Simulation summary

Crystal  Space group  System  Method  Average outward movement of the atoms coordinating the defect site [angstrom]  Displacement d_max of the most displaced host atom [angstrom]
CdZnGa4O8  F-43m  neutral Cd antisite on the Ga site (Cd_Ga), 28-atom supercell  PBEsol  0.185  0.232
ordered Ta0.5Nb0.5W  P2/m  neutral missing Ta atom (V_Ta), 32-atom supercell  PBEsol  -0.077  0.109
K4ZnP2  R-3m  neutral missing Zn atom (V_Zn), 28-atom supercell  PBE  -0.101  0.147
Ga2Te2S  Cc  neutral missing Ga atom (V_Ga) (next to 1 S and 3 Te), 40-atom supercell  PBE  -0.362  1.224
rock-salt barium monosulfide  Fm-3m  neutral missing S atom (V_S), 32-atom supercell  r2SCAN  0.077  0.077
A15 niobium-three-tin  Pm-3n  neutral Sn antisite on the Nb site (Sn_Nb), 32-atom supercell  PBEsol  0.051  0.104
CaFeP2O7  P-1  neutral missing O atom (V_O) (site 7 of 7), 44-atom supercell  PBEsol  -0.126  0.138
SiO2  Ima2  neutral O vacancy (site 3 of 3), 36-atom cell  PBE  -0.351  0.354
Ge5Si9  C2  neutral missing Ge atom (V_Ge) (site 2 of 3), 28-atom supercell  PBE  -0.388  0.558
GeSi5C6  P3m1  neutral C antisite on the Ge site (C_Ge), 48-atom supercell  PBEsol  -0.272  0.310
Mg4CdSe5  Cm  neutral Se vacancy (site 1 of 5), 30-atom cell  r2SCAN  -0.295  0.908
SrAg2Si2  I4/mmm  neutral Ag antisite on the Si site (Ag_Si), 25-atom supercell  r2SCAN  0.181  0.209